| crystal | space group | functional | result |
|---|---|---|---|
| B7Cr3IO13 boracite | - | r2SCAN+U shifted to the HSE06 gap | lowest photon energy with direct absorption coefficient α_dir ≥ 10 μm⁻¹ 5.78 eV; α at 589 nm (direct transitions only) 0.00 per μm; ideal solar cell efficiency for a 0.5 μm thick absorber with direct absorption only 0.1 % |
| monoclinic F3N2Pd2 | C2/m | r2SCAN+rVV10 shifted to the HSE06 gap | lowest photon energy with direct absorption coefficient α_dir ≥ 10 μm⁻¹ 0.86 eV; ideal solar cell efficiency for a 0.5 μm thick absorber with direct absorption only 24.9 % |
| cubic Mg3O4Zn | Pm-3m | r2SCAN shifted to the HSE06 gap | lowest photon energy with direct absorption coefficient α_dir ≥ 10 μm⁻¹ 5.96 eV; α at 589 nm (direct transitions only) 0.00 per μm; ideal solar cell efficiency for a 0.5 μm thick absorber with direct absorption only 0.0 % |
| rhombohedral Cl6Cs2InMn | R-3m | r2SCAN+U+rVV10 shifted to the HSE06 gap | lowest photon energy with direct absorption coefficient α_dir ≥ 10 μm⁻¹ 1.82 eV; ideal solar cell efficiency for a 0.5 μm thick absorber with direct absorption only 7.6 % |
| cubic BC4N4Na | Fd-3m | r2SCAN shifted to the HSE06 gap | lowest photon energy with direct absorption coefficient α_dir ≥ 10 μm⁻¹ 8.28 eV; α at 589 nm (direct transitions only) 0.00 per μm; ideal solar cell efficiency for a 0.5 μm thick absorber with direct absorption only 0.0 % |
| cubic F6K2RhTl | Fm-3m | r2SCAN shifted to the HSE06 gap | lowest photon energy with direct absorption coefficient α_dir ≥ 10 μm⁻¹ 4.97 eV; α at 589 nm (direct transitions only) 0.00 per μm; ideal solar cell efficiency for a 0.5 μm thick absorber with direct absorption only 0.0 % |
| cubic MgO4Sc2 | Fd-3m | r2SCAN shifted to the HSE06 gap | lowest photon energy with direct absorption coefficient α_dir ≥ 10 μm⁻¹ 6.27 eV; α at 589 nm (direct transitions only) 0.00 per μm; ideal solar cell efficiency for a 0.5 μm thick absorber with direct absorption only 0.0 % |
| murdochite-type Mg6MnO8 | - | r2SCAN+U shifted to the HSE06 gap | lowest photon energy with direct absorption coefficient α_dir ≥ 10 μm⁻¹ 4.74 eV; α at 589 nm (direct transitions only) 0.00 per μm; ideal solar cell efficiency for a 0.5 μm thick absorber with direct absorption only 0.0 % |
| pyrochlore Ce2O7Zr2 | - | r2SCAN+U shifted to the HSE06 gap | lowest photon energy with direct absorption coefficient α_dir ≥ 10 μm⁻¹ 6.55 eV; α at 589 nm (direct transitions only) 0.00 per μm; ideal solar cell efficiency for a 0.5 μm thick absorber with direct absorption only 1.7 % |
| BaYFe2O5 | P4/mmm | r2SCAN+U shifted to the HSE06 gap | lowest photon energy with direct absorption coefficient α_dir ≥ 10 μm⁻¹ 1.67 eV; ideal solar cell efficiency for a 0.5 μm thick absorber with direct absorption only 28.2 % |
| rhombohedral Co2O24P6TeTi3 | R3 | r2SCAN+U shifted to the HSE06 gap | lowest photon energy with direct absorption coefficient α_dir ≥ 10 μm⁻¹ 1.72 eV; ideal solar cell efficiency for a 0.5 μm thick absorber with direct absorption only 15.8 % |
| Cs2NaAlCl6 | Fm-3m | r2SCAN+rVV10 shifted to the HSE06 gap | lowest photon energy with direct absorption coefficient α_dir ≥ 10 μm⁻¹ 8.01 eV; α at 589 nm (direct transitions only) 0.00 per μm; ideal solar cell efficiency for a 0.5 μm thick absorber with direct absorption only 0.0 % |
| cubic Ge3O8Zn2 | P4332 | r2SCAN shifted to the HSE06 gap | lowest photon energy with direct absorption coefficient α_dir ≥ 10 μm⁻¹ 5.46 eV; α at 589 nm (direct transitions only) 0.00 per μm; ideal solar cell efficiency for a 0.5 μm thick absorber with direct absorption only 0.0 % |
| cubic Cl6Fr2KYb | Fm-3m | r2SCAN+rVV10 shifted to the HSE06 gap | lowest photon energy with direct absorption coefficient α_dir ≥ 10 μm⁻¹ 5.46 eV; α at 589 nm (direct transitions only) 0.00 per μm; ideal solar cell efficiency for a 0.5 μm thick absorber with direct absorption only 0.1 % |
| cubic Br6Fr2Pa | Fm-3m | r2SCAN+rVV10 shifted to the HSE06 gap | lowest photon energy with direct absorption coefficient α_dir ≥ 10 μm⁻¹ 6.18 eV; α at 589 nm (direct transitions only) 0.00 per μm; ideal solar cell efficiency for a 0.5 μm thick absorber with direct absorption only 0.0 % |
| cubic GdNbO6Ra2 | Fm-3m | r2SCAN shifted to the HSE06 gap | lowest photon energy with direct absorption coefficient α_dir ≥ 10 μm⁻¹ 5.02 eV; α at 589 nm (direct transitions only) 0.00 per μm; ideal solar cell efficiency for a 0.5 μm thick absorber with direct absorption only 0.0 % |
| cubic Br6Cs2KMo | Fm-3m | r2SCAN+U+rVV10 shifted to the HSE06 gap | lowest photon energy with direct absorption coefficient α_dir ≥ 10 μm⁻¹ 4.47 eV; α at 589 nm (direct transitions only) 0.00 per μm; ideal solar cell efficiency for a 0.5 μm thick absorber with direct absorption only 0.1 % |
| cubic Na3S4Sb | I-43m | r2SCAN shifted to the HSE06 gap | lowest photon energy with direct absorption coefficient α_dir ≥ 10 μm⁻¹ 3.76 eV; α at 589 nm (direct transitions only) 0.00 per μm; ideal solar cell efficiency for a 0.5 μm thick absorber with direct absorption only 1.1 % |
| aluminogermanate sodalite Al3Ge3INa4O12 | - | r2SCAN shifted to the HSE06 gap | lowest photon energy with direct absorption coefficient α_dir ≥ 10 μm⁻¹ 6.48 eV; α at 589 nm (direct transitions only) 0.00 per μm; ideal solar cell efficiency for a 0.5 μm thick absorber with direct absorption only 0.0 % |
| cubic Ne | Fm-3m | r2SCAN+rVV10 shifted to the HSE06 gap | lowest photon energy with direct absorption coefficient α_dir ≥ 10 μm⁻¹ 15.26 eV; α at 589 nm (direct transitions only) 0.00 per μm; ideal solar cell efficiency for a 0.5 μm thick absorber with direct absorption only 0.0 % |
| cubic F6SnZn | Fm-3m | r2SCAN shifted to the HSE06 gap | lowest photon energy with direct absorption coefficient α_dir ≥ 10 μm⁻¹ 7.66 eV; α at 589 nm (direct transitions only) 0.00 per μm; ideal solar cell efficiency for a 0.5 μm thick absorber with direct absorption only 0.0 % |
| cubic O3Sm2 | - | r2SCAN shifted to the HSE06 gap | lowest photon energy with direct absorption coefficient α_dir ≥ 10 μm⁻¹ 5.93 eV; α at 589 nm (direct transitions only) 0.00 per μm; ideal solar cell efficiency for a 0.5 μm thick absorber with direct absorption only 0.0 % |
| CsCl-type BrRb | - | r2SCAN+rVV10 shifted to the HSE06 gap | lowest photon energy with direct absorption coefficient α_dir ≥ 10 μm⁻¹ 6.49 eV; α at 589 nm (direct transitions only) 0.00 per μm; ideal solar cell efficiency for a 0.5 μm thick absorber with direct absorption only 0.0 % |
| cubic Cd2O4Ti | Fd-3m | r2SCAN shifted to the HSE06 gap | lowest photon energy with direct absorption coefficient α_dir ≥ 10 μm⁻¹ 5.16 eV; α at 589 nm (direct transitions only) 0.00 per μm; ideal solar cell efficiency for a 0.5 μm thick absorber with direct absorption only 0.0 % |
| pyrochlore O7Sm2Zr2 | - | r2SCAN shifted to the HSE06 gap | lowest photon energy with direct absorption coefficient α_dir ≥ 10 μm⁻¹ 6.30 eV; α at 589 nm (direct transitions only) 0.00 per μm; ideal solar cell efficiency for a 0.5 μm thick absorber with direct absorption only 0.0 % |
| HgIn2PaBr6 | C2 | r2SCAN+rVV10 shifted to the HSE06 gap | lowest photon energy with direct absorption coefficient α_dir ≥ 10 μm⁻¹ 0.61 eV; ideal solar cell efficiency for a 0.5 μm thick absorber with direct absorption only 15.3 % |
| cubic F6MnTi | Fm-3m | r2SCAN+U shifted to the HSE06 gap | lowest photon energy with direct absorption coefficient α_dir ≥ 10 μm⁻¹ 5.15 eV; α at 589 nm (direct transitions only) 0.00 per μm; ideal solar cell efficiency for a 0.5 μm thick absorber with direct absorption only 0.0 % |
| cubic Cs2H6InK | Fm-3m | r2SCAN shifted to the HSE06 gap | lowest photon energy with direct absorption coefficient α_dir ≥ 10 μm⁻¹ 4.91 eV; α at 589 nm (direct transitions only) 0.00 per μm; ideal solar cell efficiency for a 0.5 μm thick absorber with direct absorption only 0.3 % |
| Cs2SrMnCl6 | Fm-3m | r2SCAN+U+rVV10 shifted to the HSE06 gap | lowest photon energy with direct absorption coefficient α_dir ≥ 10 μm⁻¹ 6.53 eV; α at 589 nm (direct transitions only) 0.00 per μm; ideal solar cell efficiency for a 0.5 μm thick absorber with direct absorption only 0.0 % |
| cubic BaLu2O4 | Fd-3m | r2SCAN shifted to the HSE06 gap | lowest photon energy with direct absorption coefficient α_dir ≥ 10 μm⁻¹ 6.06 eV; α at 589 nm (direct transitions only) 0.00 per μm; ideal solar cell efficiency for a 0.5 μm thick absorber with direct absorption only 0.0 % |
| cubic Cs2F6MnPb | Fm-3m | r2SCAN+U shifted to the HSE06 gap | lowest photon energy with direct absorption coefficient α_dir ≥ 10 μm⁻¹ 5.30 eV; α at 589 nm (direct transitions only) 0.00 per μm; ideal solar cell efficiency for a 0.5 μm thick absorber with direct absorption only 0.0 % |
| RbAg3Zn4F12 | Im-3 | r2SCAN shifted to the HSE06 gap | lowest photon energy with direct absorption coefficient α_dir ≥ 10 μm⁻¹ 6.82 eV; α at 589 nm (direct transitions only) 0.00 per μm; ideal solar cell efficiency for a 0.5 μm thick absorber with direct absorption only 0.0 % |